Relaxed structures from a DFT study of these cases:
- a 2-atom Rh cluster on bare IrO2(110)
- a single Rh adatom on bare IrO2(110)
- a 3-atom Rh cluster on bare IrO2(110)
- a 4-atom Rh cluster on bare IrO2(110)
- a 5-atom Rh cluster on bare IrO2(110)
- a 6-atom Rh cluster on bare IrO2(110)

They can include metastable forms and reference structures, such as a clean host or a free molecule. Learned potentials proposed many of the starting structures, and made any amorphous part.

A slab (Ir36O72Rh5, net moment 1.3 μB), relaxed in RPBE with the first 36 atoms held:
113
Lattice="11.395 0 0 -4.3741 10.5221 0 0 0 27.2" pbc="T T F"
O 0 0 2
O 8.767 1.754 2
O 6.139 3.507 2
O 3.51 5.261 2
O 0.882 7.015 2
O -1.746 8.768 2
O 2.398 0.748 3.21
Ir 4.383 0.877 3.21
Ir 10.081 0.877 3.21
O 6.369 1.006 3.21
O -0.23 2.501 3.21
Ir 1.755 2.63 3.21
Ir 7.453 2.63 3.21
O 3.741 2.76 3.21
O 8.536 4.255 3.21
Ir -0.873 4.384 3.21
Ir 4.824 4.384 3.21
O 1.112 4.514 3.21
O 5.908 6.008 3.21
Ir 2.196 6.138 3.21
Ir 7.894 6.138 3.21
O -1.516 6.267 3.21
O 3.28 7.762 3.21
Ir -0.432 7.892 3.21
Ir 5.266 7.892 3.21
O 7.251 8.021 3.21
O 0.652 9.516 3.21
Ir -3.06 9.645 3.21
Ir 2.638 9.645 3.21
O 4.623 9.775 3.21
O 0 0 4.419
O 8.767 1.754 4.419
O 6.139 3.507 4.419
O 3.51 5.261 4.419
O 0.882 7.015 4.419
O -1.746 8.768 4.419
O 4.246 0.689 5.184
O 1.635 2.432 5.184
O -0.974 4.206 5.177
O 7.767 5.948 5.186
O 5.139 7.701 5.186
O 2.512 9.483 5.177
O 6.748 1.578 6.358
Ir 3.039 1.709 6.446
Ir 8.738 1.707 6.43
O 4.121 3.329 6.361
Ir 0.423 3.456 6.433
Ir 6.108 3.46 6.431
O 1.495 5.083 6.358
Ir 3.479 5.215 6.431
Ir 9.184 5.212 6.422
O -1.138 6.838 6.363
Ir 0.85 6.97 6.43
Ir 6.549 6.969 6.441
O 7.629 8.588 6.374
Ir -1.775 8.725 6.438
Ir 3.916 8.728 6.422
O 5.006 10.343 6.363
Ir 1.283 10.485 6.433
Ir 6.992 10.478 6.438
O 1.956 0.086 6.516
O -0.669 1.84 6.506
O 8.099 3.589 6.491
O 5.464 5.342 6.485
O 2.833 7.103 6.491
O 0.21 8.857 6.506
O 4.428 0.951 7.715
O 1.807 2.7 7.715
O -0.801 4.466 7.678
O 7.919 6.102 7.689
O 5.223 7.901 7.689
O 2.686 9.744 7.678
O 8.71 1.666 8.445
O 6.072 3.373 8.441
O 3.413 5.148 8.441
O 0.823 6.929 8.445
O -1.769 8.703 8.446
O 6.97 10.476 8.446
O 5.849 5.92 9.414
O 7.19 7.93 9.457
Ir -0.919 4.274 9.636
Ir 2.553 9.561 9.636
Ir 4.308 0.79 9.704
Ir 9.993 0.786 9.741
Ir 1.704 2.528 9.704
Ir 7.415 2.532 9.738
O 8.505 4.152 9.749
Ir 4.768 4.299 9.676
Ir 2.119 6.066 9.738
Ir 7.826 6.052 9.698
O 3.197 7.694 9.749
Ir -0.481 7.775 9.741
Ir 5.212 7.796 9.698
Ir -3.125 9.548 9.682
O 6.298 0.919 9.843
O -0.28 2.4 9.796
O 1.06 4.415 9.843
O -1.558 6.146 9.81
O 0.578 9.431 9.796
O 4.527 9.69 9.81
O 2.333 0.65 9.864
O 3.684 2.675 9.898
O 8.714 1.68 10.952
O 6.176 3.593 10.988
O 3.576 5.328 10.987
O 0.834 6.938 10.952
O -1.927 8.525 10.995
O 6.866 10.261 10.995
Rh 6.846 5.211 12.049
Rh 4.812 6.568 12.049
Rh 8.231 7.286 12.067
Rh 6.196 8.644 12.067
Rh 6.516 6.92 13.917

A slab (Ir36O72Rh5, net moment 0.8 μB), relaxed in PBEsol with the first 36 atoms held:
113
Lattice="11.395 0 0 -4.3741 10.5221 0 0 0 27.2" pbc="T T F"
O 0 0 2
O 8.767 1.754 2
O 6.139 3.507 2
O 3.51 5.261 2
O 0.882 7.015 2
O -1.746 8.768 2
O 2.398 0.748 3.21
Ir 4.383 0.877 3.21
Ir 10.081 0.877 3.21
O 6.369 1.006 3.21
O -0.23 2.501 3.21
Ir 1.755 2.63 3.21
Ir 7.453 2.63 3.21
O 3.741 2.76 3.21
O 8.536 4.255 3.21
Ir -0.873 4.384 3.21
Ir 4.824 4.384 3.21
O 1.112 4.514 3.21
O 5.908 6.008 3.21
Ir 2.196 6.138 3.21
Ir 7.894 6.138 3.21
O -1.516 6.267 3.21
O 3.28 7.762 3.21
Ir -0.432 7.892 3.21
Ir 5.266 7.892 3.21
O 7.251 8.021 3.21
O 0.652 9.516 3.21
Ir -3.06 9.645 3.21
Ir 2.638 9.645 3.21
O 4.623 9.775 3.21
O 0 0 4.419
O 8.767 1.754 4.419
O 6.139 3.507 4.419
O 3.51 5.261 4.419
O 0.882 7.015 4.419
O -1.746 8.768 4.419
O 4.233 0.67 5.141
O 1.623 2.413 5.141
O -0.98 4.189 5.133
O 7.763 5.936 5.136
O 5.13 7.693 5.136
O 2.499 9.472 5.133
O 6.742 1.57 6.288
O 4.115 3.32 6.289
Ir 0.416 3.444 6.349
O 1.49 5.075 6.288
Ir 9.18 5.197 6.333
O -1.143 6.83 6.293
Ir 6.54 6.955 6.347
O 7.623 8.579 6.298
Ir 3.904 8.717 6.333
O 5 10.334 6.293
Ir 1.274 10.474 6.348
O 1.946 0.07 6.45
Ir 3.031 1.696 6.36
Ir 8.73 1.694 6.365
O -0.679 1.825 6.441
Ir 6.101 3.448 6.365
O 8.091 3.573 6.423
Ir 3.47 5.203 6.365
O 5.453 5.326 6.406
Ir 0.842 6.958 6.365
O 2.822 7.088 6.423
Ir -1.783 8.712 6.372
O 0.2 8.842 6.441
Ir 6.984 10.466 6.372
O -0.8 4.465 7.549
O 7.908 6.085 7.548
O 5.212 7.884 7.548
O 2.685 9.743 7.549
O 4.427 0.949 7.583
O 1.806 2.698 7.583
O 8.695 1.64 8.327
O 6.056 3.349 8.322
O 3.396 5.124 8.322
O 0.806 6.905 8.327
O -1.786 8.678 8.329
O 6.953 10.451 8.329
O 5.833 5.896 9.212
O 7.168 7.897 9.247
Ir 4.288 0.761 9.524
Ir 1.685 2.498 9.524
Ir -0.936 4.242 9.468
Ir 4.752 4.276 9.507
Ir 7.808 6.023 9.502
Ir 5.193 7.768 9.502
Ir -3.147 9.514 9.515
Ir 2.531 9.533 9.468
Ir 9.973 0.754 9.572
O -0.294 2.372 9.619
Ir 7.398 2.505 9.566
O 8.494 4.124 9.567
Ir 2.102 6.039 9.566
O -1.578 6.111 9.629
Ir -0.504 7.744 9.572
O 3.176 7.673 9.566
O 0.558 9.408 9.619
O 4.503 9.657 9.629
O 2.316 0.624 9.678
O 6.276 0.891 9.66
O 3.665 2.646 9.706
O 1.042 4.383 9.66
O 8.695 1.65 10.743
O 0.814 6.909 10.743
O 6.179 3.597 10.768
O 3.579 5.333 10.768
O -1.973 8.459 10.777
O 6.822 10.193 10.777
Rh 6.822 5.205 11.78
Rh 4.816 6.544 11.78
Rh 8.183 7.242 11.79
Rh 6.175 8.583 11.791
Rh 6.498 6.891 13.605

A slab (Ir36O72Rh6, net moment 3.9 μB), relaxed in r2SCAN+rVV10 with the first 36 atoms held:
114
Lattice="11.395 0 0 -4.3741 10.5221 0 0 0 27.2" pbc="T T F"
O 0 0 2
O 8.767 1.754 2
O 6.139 3.507 2
O 3.51 5.261 2
O 0.882 7.015 2
O -1.746 8.768 2
O 2.398 0.748 3.21
Ir 4.383 0.877 3.21
Ir 10.081 0.877 3.21
O 6.369 1.006 3.21
O -0.23 2.501 3.21
Ir 1.755 2.63 3.21
Ir 7.453 2.63 3.21
O 3.741 2.76 3.21
O 8.536 4.255 3.21
Ir -0.873 4.384 3.21
Ir 4.824 4.384 3.21
O 1.112 4.514 3.21
O 5.908 6.008 3.21
Ir 2.196 6.138 3.21
Ir 7.894 6.138 3.21
O -1.516 6.267 3.21
O 3.28 7.762 3.21
Ir -0.432 7.892 3.21
Ir 5.266 7.892 3.21
O 7.251 8.021 3.21
O 0.652 9.516 3.21
Ir -3.06 9.645 3.21
Ir 2.638 9.645 3.21
O 4.623 9.775 3.21
O 0 0 4.419
O 8.767 1.754 4.419
O 6.139 3.507 4.419
O 3.51 5.261 4.419
O 0.882 7.015 4.419
O -1.746 8.768 4.419
O 4.323 0.78 5.127
O 1.676 2.535 5.126
O -0.959 4.294 5.126
O 7.794 6 5.131
O 5.198 7.763 5.131
O 2.581 9.521 5.123
O 6.759 1.589 6.308
Ir 3.039 1.719 6.339
O 4.124 3.342 6.313
Ir 0.407 3.475 6.337
O 1.496 5.095 6.315
O -1.13 6.848 6.311
O 7.637 8.601 6.302
Ir 3.935 8.729 6.345
O 5.013 10.355 6.307
Ir 1.315 10.479 6.331
O 1.957 0.089 6.375
Ir 8.743 1.716 6.363
O -0.672 1.847 6.401
Ir 6.112 3.472 6.366
O 8.097 3.6 6.412
Ir 3.479 5.225 6.372
Ir 9.174 5.229 6.351
O 5.467 5.353 6.425
Ir 0.859 6.974 6.37
Ir 6.555 6.975 6.358
O 2.845 7.106 6.412
Ir -1.774 8.728 6.354
O 0.218 8.857 6.392
Ir 6.994 10.484 6.365
O 4.399 0.855 7.525
O 1.709 2.633 7.552
O -0.848 4.438 7.565
O 7.924 6.189 7.589
O 5.308 7.949 7.585
O 2.692 9.68 7.551
O 8.724 1.667 8.32
O 6.124 3.46 8.318
O 3.441 5.204 8.333
O 0.83 6.911 8.334
O -1.856 8.61 8.293
O 6.922 10.416 8.323
O 2.35 0.662 9.21
O 3.69 2.679 9.271
Ir 4.322 0.807 9.474
Ir 1.718 2.535 9.531
Ir 7.416 2.525 9.55
Ir -0.939 4.295 9.484
Ir 4.768 4.296 9.514
Ir 7.824 6.05 9.52
Ir -0.517 7.781 9.517
Ir 5.219 7.806 9.516
O 0.591 9.421 9.458
Ir 2.595 9.548 9.54
Ir -3.116 9.566 9.504
Ir 10.014 0.815 9.576
O 6.332 0.907 9.559
O -0.294 2.431 9.574
O 8.47 4.169 9.581
Ir 2.137 6.06 9.593
O 3.254 7.663 9.612
O 1.027 4.438 9.69
O 5.847 5.926 9.655
O -1.589 6.165 9.675
O 7.196 7.939 9.701
O 4.568 9.689 9.687
O 8.715 1.693 10.743
O 0.077 0.073 10.792
O 5.991 3.289 10.773
O 3.376 4.994 10.811
O 0.853 7.098 10.823
O -1.725 8.82 10.751
Rh 1.29 8.956 11.615
Rh -0.833 10.37 11.741
Rh 1.437 1.216 11.781
Rh 4.825 1.979 11.782
Rh 2.763 3.292 11.808
Rh 3.142 1.545 13.584

A slab (Ir36O72Rh6, net moment 0.4 μB), relaxed in r2SCAN+rVV10 with the first 36 atoms held:
114
Lattice="11.395 0 0 -4.3741 10.5221 0 0 0 27.2" pbc="T T F"
O 0 0 2
O 8.767 1.754 2
O 6.139 3.507 2
O 3.51 5.261 2
O 0.882 7.015 2
O -1.746 8.768 2
O 2.398 0.748 3.21
Ir 4.383 0.877 3.21
Ir 10.081 0.877 3.21
O 6.369 1.006 3.21
O -0.23 2.501 3.21
Ir 1.755 2.63 3.21
Ir 7.453 2.63 3.21
O 3.741 2.76 3.21
O 8.536 4.255 3.21
Ir -0.873 4.384 3.21
Ir 4.824 4.384 3.21
O 1.112 4.514 3.21
O 5.908 6.008 3.21
Ir 2.196 6.138 3.21
Ir 7.894 6.138 3.21
O -1.516 6.267 3.21
O 3.28 7.762 3.21
Ir -0.432 7.892 3.21
Ir 5.266 7.892 3.21
O 7.251 8.021 3.21
O 0.652 9.516 3.21
Ir -3.06 9.645 3.21
Ir 2.638 9.645 3.21
O 4.623 9.775 3.21
O 0 0 4.419
O 8.767 1.754 4.419
O 6.139 3.507 4.419
O 3.51 5.261 4.419
O 0.882 7.015 4.419
O -1.746 8.768 4.419
O 4.319 0.736 5.13
O 1.704 2.499 5.122
O -0.944 4.274 5.119
O 7.785 6.024 5.122
O 5.161 7.784 5.128
O 2.524 9.477 5.133
O 6.756 1.584 6.313
Ir 3.06 1.71 6.343
O 4.133 3.337 6.318
Ir 0.433 3.46 6.321
O 1.504 5.092 6.313
Ir 9.169 5.228 6.322
O -1.135 6.847 6.302
Ir 6.537 6.982 6.338
O 7.634 8.598 6.305
O 5.006 10.354 6.308
O 1.966 0.089 6.406
Ir 8.738 1.713 6.354
O -0.664 1.839 6.373
Ir 6.11 3.469 6.377
O 8.093 3.596 6.375
Ir 3.488 5.219 6.377
O 5.462 5.355 6.412
Ir 0.857 6.979 6.363
O 2.843 7.105 6.428
Ir -1.775 8.73 6.364
Ir 3.916 8.736 6.361
O 0.212 8.86 6.421
Ir 1.305 10.479 6.361
Ir 6.996 10.479 6.362
O -0.862 4.375 7.496
O 7.833 6.131 7.545
O 4.443 0.947 7.587
O 1.802 2.636 7.551
O 5.3 7.965 7.582
O 2.677 9.707 7.603
O 8.65 1.594 8.3
O 0.878 6.996 8.309
O -1.812 8.699 8.32
O 6.962 10.394 8.316
O 6.044 3.408 8.353
O 3.474 5.165 8.352
O -0.299 2.406 9.192
O 8.484 4.158 9.159
O -1.568 6.187 9.213
Ir -0.941 4.298 9.428
Ir 4.341 0.781 9.512
Ir 10.022 0.789 9.503
Ir 1.681 2.501 9.526
Ir 7.405 2.55 9.539
O 1.062 4.418 9.524
Ir 7.857 6.033 9.521
Ir 2.153 6.067 9.541
Ir -0.491 7.807 9.514
Ir 5.205 7.795 9.506
Ir 2.583 9.558 9.54
O 2.368 0.63 9.57
Ir 4.756 4.29 9.626
O 5.831 5.93 9.649
O 3.229 7.684 9.638
Ir -3.119 9.548 9.569
O 6.316 0.917 9.733
O 3.688 2.642 9.706
O 7.175 7.929 9.674
O 0.601 9.433 9.657
O 4.569 9.679 9.695
O 0.014 0.089 10.797
O 8.845 1.816 10.762
O 6.234 3.554 10.838
O 3.317 5.078 10.843
O 0.75 6.848 10.78
O -1.875 8.527 10.81
Rh -0.548 5.541 11.637
Rh 10.003 3.214 11.673
Rh 1.546 4.071 11.689
Rh 7.796 4.624 11.709
Rh 0.692 1.712 11.754
Rh -2.621 6.843 11.775

A slab (Ir36O72Rh6, net moment 0.3 μB), relaxed in r2SCAN+rVV10 with the first 36 atoms held:
114
Lattice="11.395 0 0 -4.3741 10.5221 0 0 0 27.2" pbc="T T F"
O 0 0 2
O 8.767 1.754 2
O 6.139 3.507 2
O 3.51 5.261 2
O 0.882 7.015 2
O -1.746 8.768 2
O 2.398 0.748 3.21
Ir 4.383 0.877 3.21
Ir 10.081 0.877 3.21
O 6.369 1.006 3.21
O -0.23 2.501 3.21
Ir 1.755 2.63 3.21
Ir 7.453 2.63 3.21
O 3.741 2.76 3.21
O 8.536 4.255 3.21
Ir -0.873 4.384 3.21
Ir 4.824 4.384 3.21
O 1.112 4.514 3.21
O 5.908 6.008 3.21
Ir 2.196 6.138 3.21
Ir 7.894 6.138 3.21
O -1.516 6.267 3.21
O 3.28 7.762 3.21
Ir -0.432 7.892 3.21
Ir 5.266 7.892 3.21
O 7.251 8.021 3.21
O 0.652 9.516 3.21
Ir -3.06 9.645 3.21
Ir 2.638 9.645 3.21
O 4.623 9.775 3.21
O 0 0 4.419
O 8.767 1.754 4.419
O 6.139 3.507 4.419
O 3.51 5.261 4.419
O 0.882 7.015 4.419
O -1.746 8.768 4.419
O 4.301 0.747 5.125
O 1.644 2.488 5.124
O -0.984 4.256 5.126
O 7.765 5.955 5.13
O 5.175 7.727 5.131
O 2.558 9.485 5.122
O 6.752 1.576 6.296
Ir 3.031 1.708 6.337
O 4.115 3.33 6.302
Ir 0.398 3.464 6.337
O 1.489 5.082 6.301
O -1.138 6.837 6.299
O 7.63 8.588 6.289
Ir 3.929 8.717 6.344
O 5.005 10.344 6.293
Ir 1.308 10.468 6.329
O 1.949 0.077 6.387
Ir 8.735 1.705 6.362
O -0.68 1.837 6.411
Ir 6.105 3.46 6.366
O 8.09 3.589 6.427
Ir 3.472 5.214 6.371
Ir 9.166 5.218 6.352
O 5.46 5.342 6.441
Ir 0.851 6.962 6.369
Ir 6.548 6.963 6.358
O 2.839 7.095 6.424
Ir -1.781 8.717 6.353
O 0.212 8.846 6.405
Ir 6.986 10.472 6.364
O 4.399 0.852 7.525
O 1.705 2.627 7.551
O -0.831 4.467 7.568
O 7.935 6.204 7.59
O 5.323 7.968 7.587
O 2.689 9.677 7.551
O 8.705 1.641 8.316
O 6.102 3.425 8.317
O 3.422 5.175 8.33
O 0.815 6.887 8.331
O -1.869 8.592 8.291
O 6.908 10.395 8.322
O 2.334 0.635 9.2
O 3.674 2.652 9.273
O 0.576 9.393 9.446
Ir 4.307 0.778 9.473
Ir 1.701 2.509 9.525
Ir 7.398 2.497 9.55
Ir -0.958 4.266 9.483
Ir 4.749 4.268 9.513
Ir 7.805 6.021 9.517
Ir -0.536 7.751 9.515
Ir 5.203 7.777 9.515
Ir -3.132 9.539 9.505
Ir 2.58 9.52 9.534
Ir 9.997 0.789 9.572
O 6.314 0.879 9.565
O -0.312 2.405 9.563
O 8.452 4.141 9.57
O 5.83 5.898 9.643
Ir 2.12 6.032 9.591
O 3.239 7.634 9.6
O 1.009 4.41 9.693
O -1.609 6.137 9.676
O 7.179 7.911 9.7
O 4.551 9.661 9.685
O 8.699 1.665 10.741
O 0.05 0.041 10.795
O 5.973 3.263 10.777
O 3.359 4.97 10.812
O 0.831 7.068 10.824
O -1.739 8.792 10.755
Rh 1.272 8.915 11.605
Rh -0.84 10.335 11.735
Rh 1.431 1.174 11.767
Rh 4.791 1.97 11.786
Rh 2.731 3.269 11.809
Rh 3.122 1.513 13.583

A slab (Ir36O72Rh6, net moment 3.6 μB), relaxed in r2SCAN+rVV10 with the first 36 atoms held:
114
Lattice="11.395 0 0 -4.3741 10.5221 0 0 0 27.2" pbc="T T F"
O 0 0 2
O 8.767 1.754 2
O 6.139 3.507 2
O 3.51 5.261 2
O 0.882 7.015 2
O -1.746 8.768 2
O 2.398 0.748 3.21
Ir 4.383 0.877 3.21
Ir 10.081 0.877 3.21
O 6.369 1.006 3.21
O -0.23 2.501 3.21
Ir 1.755 2.63 3.21
Ir 7.453 2.63 3.21
O 3.741 2.76 3.21
O 8.536 4.255 3.21
Ir -0.873 4.384 3.21
Ir 4.824 4.384 3.21
O 1.112 4.514 3.21
O 5.908 6.008 3.21
Ir 2.196 6.138 3.21
Ir 7.894 6.138 3.21
O -1.516 6.267 3.21
O 3.28 7.762 3.21
Ir -0.432 7.892 3.21
Ir 5.266 7.892 3.21
O 7.251 8.021 3.21
O 0.652 9.516 3.21
Ir -3.06 9.645 3.21
Ir 2.638 9.645 3.21
O 4.623 9.775 3.21
O 0 0 4.419
O 8.767 1.754 4.419
O 6.139 3.507 4.419
O 3.51 5.261 4.419
O 0.882 7.015 4.419
O -1.746 8.768 4.419
O 4.456 1.034 5.122
O 1.836 2.786 5.133
O -0.747 4.564 5.132
O 8.005 6.26 5.127
O 5.38 8.028 5.123
O 2.718 9.771 5.121
Ir 5.71 0.056 6.324
O 2.013 0.181 6.3
Ir 3.092 1.804 6.348
O -0.611 1.935 6.296
O 8.159 3.687 6.304
O 5.534 5.441 6.301
Ir 6.625 7.058 6.337
O 2.907 7.191 6.298
Ir 3.992 8.81 6.328
O 0.266 8.948 6.296
Ir 0.032 0.053 6.37
O 6.808 1.677 6.386
Ir 8.801 1.806 6.352
O 4.182 3.427 6.419
Ir 0.472 3.561 6.362
Ir 6.169 3.561 6.366
O 1.562 5.181 6.439
Ir -2.144 5.305 6.355
Ir 3.55 5.308 6.371
O -1.069 6.936 6.425
Ir 0.916 7.064 6.365
O 7.7 8.688 6.412
Ir -1.716 8.82 6.363
O 5.069 10.444 6.384
O 5.317 7.895 7.548
O 2.614 9.643 7.505
O 4.329 0.844 7.553
O 1.707 2.564 7.592
O -0.903 4.335 7.597
O 7.858 6.066 7.574
O 0.113 0.144 8.334
O 8.9 1.938 8.293
O 6.2 3.657 8.325
O 3.605 5.359 8.33
O 0.917 7.101 8.315
O -1.686 8.888 8.318
O 6.462 1.123 9.195
O 4.673 9.891 9.175
O 3.34 7.87 9.281
Ir 2.703 9.755 9.442
Ir 10.141 0.983 9.525
Ir 1.823 2.742 9.519
Ir 7.532 2.751 9.497
Ir -0.794 4.498 9.525
Ir 2.268 6.254 9.512
Ir 7.975 6.262 9.489
Ir -0.381 8.03 9.549
Ir 5.313 8.021 9.522
Ir 4.49 1.023 9.565
O 3.789 2.899 9.594
Ir 4.896 4.504 9.592
O 1.186 4.622 9.638
O -1.434 6.383 9.57
O 7.33 8.132 9.557
Ir -2.967 9.746 9.578
O 0.706 9.655 9.573
O 2.497 0.869 9.723
O -0.159 2.613 9.727
O 8.613 4.383 9.702
O 6.011 6.123 9.71
O 8.718 1.745 10.75
O -1.68 8.856 10.743
O 6.16 3.402 10.821
O 3.659 5.57 10.815
O 1.038 7.25 10.774
O 7.001 10.51 10.806
Rh 7.661 0.303 11.703
Rh 5.575 1.712 11.688
Rh 2.201 8.569 11.749
Rh 5.534 9.455 11.705
Rh 4.281 7.301 11.799
Rh 3.877 9.157 13.51

A slab (Ir36O72Rh6, net moment 3.8 μB), relaxed in RPBE with the first 36 atoms held:
114
Lattice="11.395 0 0 -4.3741 10.5221 0 0 0 27.2" pbc="T T F"
O 0 0 2
O 8.767 1.754 2
O 6.139 3.507 2
O 3.51 5.261 2
O 0.882 7.015 2
O -1.746 8.768 2
O 2.398 0.748 3.21
Ir 4.383 0.877 3.21
Ir 10.081 0.877 3.21
O 6.369 1.006 3.21
O -0.23 2.501 3.21
Ir 1.755 2.63 3.21
Ir 7.453 2.63 3.21
O 3.741 2.76 3.21
O 8.536 4.255 3.21
Ir -0.873 4.384 3.21
Ir 4.824 4.384 3.21
O 1.112 4.514 3.21
O 5.908 6.008 3.21
Ir 2.196 6.138 3.21
Ir 7.894 6.138 3.21
O -1.516 6.267 3.21
O 3.28 7.762 3.21
Ir -0.432 7.892 3.21
Ir 5.266 7.892 3.21
O 7.251 8.021 3.21
O 0.652 9.516 3.21
Ir -3.06 9.645 3.21
Ir 2.638 9.645 3.21
O 4.623 9.775 3.21
O 0 0 4.419
O 8.767 1.754 4.419
O 6.139 3.507 4.419
O 3.51 5.261 4.419
O 0.882 7.015 4.419
O -1.746 8.768 4.419
O 4.288 0.708 5.185
O 1.655 2.442 5.186
O -0.994 4.203 5.181
O 7.758 5.972 5.185
O 5.147 7.739 5.185
O 2.52 9.469 5.185
O 6.748 1.578 6.367
Ir 3.053 1.705 6.438
Ir 8.736 1.707 6.417
O 4.123 3.329 6.372
Ir 0.428 3.455 6.423
Ir 6.105 3.466 6.437
O 1.499 5.083 6.366
Ir 3.486 5.216 6.438
Ir 9.165 5.229 6.423
O -1.139 6.842 6.367
Ir 0.856 6.976 6.421
Ir 6.541 6.981 6.438
O 7.63 8.593 6.372
Ir -1.778 8.729 6.438
Ir 3.917 8.729 6.445
O 5.005 10.344 6.367
Ir 1.3 10.475 6.445
Ir 6.996 10.475 6.437
O 1.963 0.086 6.498
O -0.668 1.833 6.473
O 8.088 3.594 6.473
O 5.464 5.353 6.497
O 2.842 7.102 6.502
O 0.21 8.858 6.502
O -0.872 4.385 7.63
O 4.442 0.938 7.715
O 1.798 2.609 7.703
O 7.857 6.169 7.703
O 5.3 7.969 7.714
O 2.676 9.703 7.719
O 8.647 1.573 8.408
O 0.887 7.021 8.412
O 6.037 3.412 8.462
O 3.488 5.175 8.462
O -1.817 8.715 8.463
O 6.972 10.392 8.462
O -0.307 2.409 9.385
O 8.482 4.149 9.383
O 1.053 4.449 9.492
O -1.552 6.188 9.49
Ir -0.93 4.299 9.594
Ir 4.317 0.794 9.699
Ir 10.015 0.782 9.677
Ir 7.391 2.533 9.677
Ir 2.146 6.063 9.678
Ir -0.481 7.816 9.678
Ir 5.215 7.798 9.698
Ir 2.579 9.556 9.716
Ir 1.666 2.557 9.753
Ir 4.763 4.294 9.781
Ir 7.861 6.027 9.753
O 3.233 7.681 9.839
O 0.595 9.441 9.84
Ir -3.12 9.553 9.782
O 2.353 0.659 9.851
O 6.301 0.915 9.899
O 3.68 2.658 9.918
O 5.844 5.933 9.851
O 7.181 7.925 9.918
O 4.565 9.677 9.898
O 8.776 1.767 10.921
O 0.776 6.854 10.926
O -0.007 0.096 11.017
O 6.23 3.539 11.017
O 3.319 5.073 11.021
O -1.847 8.518 11.022
Rh 9.801 3.308 11.94
Rh 0.464 1.895 12.024
Rh 7.707 4.668 12.022
Rh -0.234 5.34 12.006
Rh 1.82 3.995 12.104
Rh -2.262 6.722 12.104

A slab (Ir36O72Rh6, net moment 2.5 μB), relaxed in PBEsol with the first 36 atoms held:
114
Lattice="11.395 0 0 -4.3741 10.5221 0 0 0 27.2" pbc="T T F"
O 0 0 2
O 8.767 1.754 2
O 6.139 3.507 2
O 3.51 5.261 2
O 0.882 7.015 2
O -1.746 8.768 2
O 2.398 0.748 3.21
Ir 4.383 0.877 3.21
Ir 10.081 0.877 3.21
O 6.369 1.006 3.21
O -0.23 2.501 3.21
Ir 1.755 2.63 3.21
Ir 7.453 2.63 3.21
O 3.741 2.76 3.21
O 8.536 4.255 3.21
Ir -0.873 4.384 3.21
Ir 4.824 4.384 3.21
O 1.112 4.514 3.21
O 5.908 6.008 3.21
Ir 2.196 6.138 3.21
Ir 7.894 6.138 3.21
O -1.516 6.267 3.21
O 3.28 7.762 3.21
Ir -0.432 7.892 3.21
Ir 5.266 7.892 3.21
O 7.251 8.021 3.21
O 0.652 9.516 3.21
Ir -3.06 9.645 3.21
Ir 2.638 9.645 3.21
O 4.623 9.775 3.21
O 0 0 4.419
O 8.767 1.754 4.419
O 6.139 3.507 4.419
O 3.51 5.261 4.419
O 0.882 7.015 4.419
O -1.746 8.768 4.419
O 4.29 0.701 5.141
O 1.656 2.432 5.139
O -0.999 4.194 5.131
O 7.749 5.971 5.139
O 5.135 7.731 5.142
O 2.508 9.45 5.144
O 6.747 1.573 6.303
O 4.12 3.325 6.31
Ir 0.423 3.443 6.33
O 1.495 5.077 6.298
Ir 9.156 5.218 6.33
O -1.142 6.836 6.298
O 7.628 8.588 6.311
O 5.003 10.34 6.303
O 1.959 0.072 6.425
Ir 3.052 1.693 6.351
Ir 8.732 1.699 6.353
O -0.675 1.819 6.39
Ir 6.099 3.459 6.372
O 8.079 3.581 6.389
Ir 3.48 5.208 6.374
O 5.454 5.343 6.425
Ir 0.851 6.968 6.358
Ir 6.53 6.975 6.352
O 2.835 7.091 6.432
Ir -1.783 8.719 6.374
Ir 3.91 8.722 6.362
O 0.203 8.848 6.432
Ir 1.297 10.466 6.362
Ir 6.993 10.467 6.372
O -0.889 4.359 7.485
O 4.444 0.937 7.585
O 1.783 2.579 7.573
O 7.838 6.145 7.573
O 5.297 7.968 7.585
O 2.675 9.701 7.594
O 8.641 1.562 8.294
O 6.035 3.411 8.345
O 3.483 5.165 8.347
O 0.888 7.022 8.301
O -1.822 8.706 8.346
O 6.974 10.389 8.345
O -0.318 2.399 9.173
O 8.477 4.133 9.171
O 1.043 4.439 9.227
O -1.556 6.172 9.229
Ir -0.937 4.285 9.397
Ir 4.307 0.78 9.525
Ir 10.007 0.765 9.513
Ir 7.38 2.518 9.512
Ir 2.138 6.051 9.516
Ir -0.488 7.803 9.515
Ir 5.208 7.782 9.525
Ir 2.57 9.541 9.547
Ir 1.652 2.553 9.558
Ir 4.755 4.281 9.616
Ir 7.863 6.01 9.557
Ir -3.126 9.54 9.616
O 2.347 0.651 9.682
O 6.288 0.897 9.71
O 3.667 2.643 9.719
O 5.841 5.922 9.68
O 3.229 7.673 9.686
O 7.174 7.907 9.718
O 0.591 9.433 9.683
O 4.555 9.656 9.711
O 8.768 1.754 10.714
O 0.75 6.814 10.72
O 0.003 0.095 10.806
O 6.228 3.546 10.806
O 3.283 5.017 10.809
O -1.881 8.465 10.808
Rh 0.376 1.899 11.725
Rh 9.777 3.278 11.667
Rh 7.741 4.595 11.729
Rh -0.255 5.296 11.692
Rh 1.763 3.967 11.756
Rh -2.259 6.655 11.752
